Q: What does DFT (LDA) give for In2SbP [P4mm, #99] (remark: doubtful)?
A: The electronic density of states near the Fermi level (within about 0.2 eV) is 0.197 states/eV per atom.

Task: estimate the r2SCAN+rVV10 result for niobium molybdenum sulfide (NbMoS4) [Pm, #6].
Answer: electronic density of states near the Fermi level (within about 0.2 eV) 0.441 states/eV per atom

Q: What does DFT (LDA) give for calcium copper phosphide (CaCuP) [P63/mmc, #194]?
A: The electronic density of states near the Fermi level (within about 0.2 eV) is 0.161 states/eV per atom.

Task: estimate the DFT-PBEsol result for zirconium niobium nitride (ZrNbN2) [P4/mmm, #123].
Answer: electronic density of states near the Fermi level (within about 0.2 eV) 0.421 states/eV per atom and ⟨vF⟩ 8.847 10⁵ m/s

Task: estimate the DFT-PBEsol result for cobalt boride (CoB) [Pnma, #62] ((001) biaxial strain, ε = -2.25%) (remark: doubtful).
Answer: electronic density of states near the Fermi level (within about 0.2 eV) 0.132 states/eV per atom

Q: What does DFT-PBEsol give for Ge-IV?
A: The electronic density of states near the Fermi level (within about 0.2 eV) is 0.204 states/eV per atom, the polycrystalline shear modulus in the Voigt-Reuss-Hill approximation is 41.03 GPa, the VRH Young's modulus is 101.8 GPa, the relative energy vs. the Cmcm polymorph is 22.65 meV per atom, the νH is 0.241 and the Vickers hardness predicted by an empirical model is 6.196 GPa.
Measurements on Ge (Fd-3m) find a shear modulus of 54.6 GPa, a Young's modulus of 130 GPa and a Poisson's ratio of 0.28. Measurements on Ge (diamond, Fd-3m) find a Vickers hardness of 7.65 GPa.

Q: What does WC give for FeB-type TiSi [Pnma] (+2% uniaxial strain along [001])?
A: The electronic density of states near the Fermi level (within about 0.2 eV) is 0.334 states/eV per atom.

Q: What does DFT-PBEsol give for titanium platinum silicide (TiPtSi2) [P21/m, #11] ((001) biaxial strain, ε = +2.25%)?
A: The electronic density of states near the Fermi level (within about 0.2 eV) is 0.358 states/eV per atom, the strain-induced change in total energy is 10.66 meV per atom and the mean in-plane stress (negative in compression) is 4.930 GPa.

Q: What does DFT-r2SCAN give for hafnium zirconium nitride (Hf3ZrN4) [Imm2, #44] (uniaxial strain ∥ [010]: -1%)?
A: The electronic density of states near the Fermi level (within about 0.2 eV) is 0.222 states/eV per atom, the strain-induced change in total energy is 2.025 meV per atom and the uniaxial stress (tension positive) is -5.492 GPa.

Q: What does DFT-r2SCAN give for intermetallic Pd2Au3Ag [C2/m, #12] ((001) biaxial strain, ε = -0.5%)?
A: The electronic density of states near the Fermi level (within about 0.2 eV) is 0.313 states/eV per atom, the strain-induced change in total energy is 0.524 meV per atom and the mean in-plane stress (negative in compression) is -1.128 GPa.

Task: estimate the DFT (LDA) result for praseodymium nitride (PrN) [Fm-3m, #225] ((001) biaxial strain, ε = +0.5%).
Answer: electronic density of states near the Fermi level (within about 0.2 eV) 3.817 states/eV per atom, ⟨vF⟩ 0.626 10⁵ m/s, spin polarization P close to the Fermi level 92.54 % and maximum site-projected spin moment 1.679 μB

Q: What does PBE+D3 give for PbGeAs2 [R3m, #160]?
A: The electronic density of states near the Fermi level (within about 0.2 eV) is 0.164 states/eV per atom and the ⟨vF⟩ is 3.575 10⁵ m/s.

Task: estimate the LDA (VWN) result for GaSb [P4/mmm].
Answer: electronic density of states near the Fermi level (within about 0.2 eV) 0.470 states/eV per atom and ⟨vF⟩ 9.871 10⁵ m/s

Q: What does DFT-PBEsol give for RhPtAl2 [P4/mmm] (-1.5% biaxial strain in the (001) plane)?
A: The electronic density of states near the Fermi level (within about 0.2 eV) is 0.496 states/eV per atom, the ⟨vF⟩ is 4.886 10⁵ m/s, the strain-induced change in total energy is 6.791 meV per atom and the mean in-plane stress (negative in compression) is -4.666 GPa.

Task: estimate the DFT-PBEsol result for Ru6CN2 [P312, #149] (constrained to the Ta6CN2 lattice).
Answer: electronic density of states near the Fermi level (within about 0.2 eV) 1.328 states/eV per atom

Q: What does DFT (LDA) give for niobium vanadium nitride (NbVN2) [Pmm2, #25] ((001) biaxial strain, ε = +2.25%)?
A: The electronic density of states near the Fermi level (within about 0.2 eV) is 0.133 states/eV per atom.

Q: What does rSCAN give for platinum vanadium silicide (PtVSi) [P63/mmc, #194] ((0001) biaxial strain, ε = -1.5%)?
A: The electronic density of states near the Fermi level (within about 0.2 eV) is 0.616 states/eV per atom, the spin polarization P close to the Fermi level is 40.71 % and the maximum site-projected spin moment is 1.981 μB.

Q: What does DFT-PBE give for intermetallic WMo [Ama2, #40] (uniaxial strain ∥ [010]: +2.4%, transverse dimensions constant)?
A: The electronic density of states near the Fermi level (within about 0.2 eV) is 0.440 states/eV per atom, the strain-induced change in total energy is 11.36 meV per atom and the uniaxial stress (tension positive) is 9.423 GPa.

Task: estimate the DFT (LDA) result for indium nitride (InN) [Fm-3m, #225] (constrained to the YN lattice) (remark: doubtful).
Answer: electronic density of states near the Fermi level (within about 0.2 eV) 0.134 states/eV per atom

Q: What does DFT-PBEsol give for intermetallic PrLuAgZn [P4mm, #99] (constrained to the PrScAgZn lattice) (remark: doubtful)?
A: The electronic density of states near the Fermi level (within about 0.2 eV) is 2.910 states/eV per atom, the spin polarization P close to the Fermi level is 77.72 % and the maximum site-projected spin moment is 2.103 μB.

Q: What does DFT-PBEsol give for cobalt nickel silicide (Co2NiSi6) [I4/mmm, #139] (+2% (001) biaxial strain, out-of-plane dimension fixed)?
A: The electronic density of states near the Fermi level (within about 0.2 eV) is 0.262 states/eV per atom, the strain-induced change in total energy is 12.07 meV per atom and the mean in-plane stress (negative in compression) is 7.371 GPa.

Q: What does DFT-PBEsol give for Au [Fm-3m, #225]?
A: The electronic density of states near the Fermi level (within about 0.2 eV) is 0.284 states/eV per atom, the ⟨vF⟩ is 13.38 10⁵ m/s, the polycrystalline shear modulus in the Voigt-Reuss-Hill approximation is 23.67 GPa, the VRH Young's modulus is 67.95 GPa, the C11 is 192.4 GPa and the C12 is 166.0 GPa.
Experiment gives it a shear modulus of 29 GPa, a Young's modulus of 77 GPa (298 K, commercially pure), a C11 of 186 GPa (single crystal, 298 K, adiabatic) and a C12 of 157 GPa (fcc).

Task: estimate the optB88-vdW result for lithium boride (LiB) [P63/mmc, #194].
Answer: electronic density of states near the Fermi level (within about 0.2 eV) 0.151 states/eV per atom and ⟨vF⟩ 5.735 10⁵ m/s

Q: What does DFT-PBEsol give for barium ruthenium tantalum oxide (Ba2RuTaO6) [P4/mmm, #123] ((001) biaxial strain, ε = +3%)?
A: The electronic density of states near the Fermi level (within about 0.2 eV) is 0.312 states/eV per atom, the spin polarization P close to the Fermi level is -39.42 %, the maximum site-projected spin moment is 0.948 μB, the strain-induced change in total energy is 28.11 meV per atom and the mean in-plane stress (negative in compression) is 10.70 GPa.

Task: estimate the optB88-vdW result for Lu2FeAl3 [R-3m].
Answer: electronic density of states near the Fermi level (within about 0.2 eV) 0.802 states/eV per atom, spin polarization P close to the Fermi level -23.26 % and maximum site-projected spin moment 2.060 μB

Task: estimate the SCAN result for RhCuAl4 [Cmmm].
Answer: electronic density of states near the Fermi level (within about 0.2 eV) 0.388 states/eV per atom

Task: estimate the DFT-PBEsol result for tantalum niobium oxide (TaNbO4) [Cmmm, #65] (P = 2.5 GPa).
Answer: electronic density of states near the Fermi level (within about 0.2 eV) 0.471 states/eV per atom

Q: What does SCAN give for VZr2CN2 [P-3m1, #164] (constrained to the Ti2VCN2 lattice) (remark: doubtful)?
A: The electronic density of states near the Fermi level (within about 0.2 eV) is 0.321 states/eV per atom.

Q: What does PBE+D3(BJ) give for HfSTe [P63mc, #186] (remark: doubtful)?
A: The electronic density of states near the Fermi level (within about 0.2 eV) is 0.279 states/eV per atom.

Task: estimate the DFT-PBE result for rock-salt CdTe [Fm-3m] (-0.75% uniaxial strain along [110]).
Answer: electronic density of states near the Fermi level (within about 0.2 eV) 0.439 states/eV per atom and ⟨vF⟩ 5.452 10⁵ m/s

Task: estimate the SCAN result for hafnium zirconium titanium nitride (HfZrTi2N4) [Pmmm, #47] ((010) biaxial strain, ε = +1.6%).
Answer: electronic density of states near the Fermi level (within about 0.2 eV) 0.416 states/eV per atom

Task: estimate the DFT-PBEsol result for C2GeSi [C2/m, #12] (P = 6 GPa).
Answer: electronic density of states near the Fermi level (within about 0.2 eV) 0.154 states/eV per atom